Simulation summary

Formula; Case; Method; Remark; Energy of the unreacted molecule adjacent to the bond vs. the isolated molecule and guest-free glass [eV]
amorphous SiOCN with 11% H (modelled as Si40O40N18C10H14); reaction Si-O + CH3OH → Si-OCH3 + H-O of one molecule with one Si-O bond, at one 1.62 Å bond picked as typical, with the attacked Si bonded to 2 O and 2 N, and the leaving O to 2 Si at an angle of 130° to the bond; r2SCAN+rVV10; "not checked against measurements; the glass is a bond-switching model"; -0.24
amorphous InGaZnO4; reaction Ga-O + NH3 → Ga-NH2 + H-O of one molecule with one Ga-O bond, at one 2 Å bond picked for a low transition state, with the attacked Ga bonded to 5 O, and the leaving O to 2 Ga and 2 In at angles of 93°, 100° and 121° to the bond; PBE0-D3(BJ) on r2SCAN+rVV10 geometries; "not checked against measurements; a learned potential made the glass; other bonds change too; the search is unsure in glasses with a metal"; -0.85
amorphous GeSe; reaction Ge-Se + NH3 → Ge-NH2 + H-Se of one molecule with one Ge-Se bond, at one 2.4 Å bond picked as typical, with the attacked Ge bonded to 2 Se and 2 Ge, and the leaving Se to 2 Ge at an angle of 96° to the bond; r2SCAN+rVV10; "not checked against measurements; a learned potential made the glass; other bonds change too"; -0.15
Si32P4O74 model of phosphosilicate glass with one phosphorus atom per eight silicon atoms; reaction Si-O + H2S → Si-SH + H-O of one molecule with one Si-O bond, scission of a representative 1.61 Å bond, with 4 O around the attacked silicon and 2 Si subtending 158° at the leaving oxygen; PBE0-D3(BJ) on r2SCAN+rVV10 geometries; "not checked against measurements; the glass is a bond-switching model"; -0.24
Al3O3N in the amorphous state; reaction Al-N + H2 → Al-H + H-N of one molecule with one Al-N bond, at a 1.85 Å scissile bond chosen as representative, where the attacked aluminum has 2 O and 2 N ligands and the leaving nitrogen binds 4 Al, its other bonds at 85°, 107° and 125° to this one; rev-vdW-DF2 on r2SCAN+rVV10 geometries; "not checked against measurements; a learned potential made the glass; the search is unsure in glasses with a metal"; 1.53
amorphous Si40C44H60 (SiC:H, [H] = 42 at.%); reaction Si-H + H2S → Si-SH + H2 of one molecule with one Si-H bond, one site selected for low final-state energy, d(Si–H) = 1.49 Å, attacked Si with 1 H and 3 C neighbors, leaving H with 1 Si; r2SCAN+rVV10; "not checked against measurements; the glass is a bond-switching model"; 0.65